Calculated properties

ZrSi2 in Cmcm, orthorhombic (-1.5% axial strain in the [100] direction) was studied in DFT-r2SCAN, where its calculated E_gap equals 0.0 eV. When unstrained ZrSi2 (Cmcm) is measured, the band gap is 0 eV (metallic, no gap).